Crystal & Case & Functional & Remark & ⁶⁹Ga isotropic hyperfine coupling [MHz] & ⁶⁹Ga anisotropic hyperfine parameter b (A∥ = a + 2b) [MHz] \\
\hline
wurtzite gallium nitride & nearest-neighbor Si$_{Ga}$–Mn$_{Ga}$ pair, charge 0, spin 5/2, about Cs symmetry, nucleus: Ga with 4 N at 1.90 to 1.96 Å, 3.19 Å from the atom with the most spin, mean of 2 alike & HSE06 hybrid DFT & the isotropic part lacks core polarization & 8.59 & 0.59 \\